HfSnS2Se2 in Pm by DFT (LDA) => volume 23.1 Å³/atom
CuInSnO4 in Imma by DFT-PBEsol => volume 12.7 Å³/atom
AlGa2P3 in Cmc2_1 by MACE-MPA-0 (machine-learned potential) => volume 21.0 Å³/atom
Cd2SeS in P4/mmm by DFT-PBEsol => volume 21.1 Å³/atom
ordered Sn0.25Ge0.5Si1.25C in Pm by DFT-PBEsol => volume 14.3 Å³/atom
In4SbAs3 in I-42m by PET-MAD-S 1.6 (machine-learned potential) => volume 23.9 Å³/atom
ordered Mg0.5Zn0.5S0.25Te0.75 in Pmm2 by DFT-PBEsol => volume 27.9 Å³/atom
In3Ga3P2Sb4 in Cm by MACE-MPA-0+D3(BJ) (machine-learned potential) => volume 28.4 Å³/atom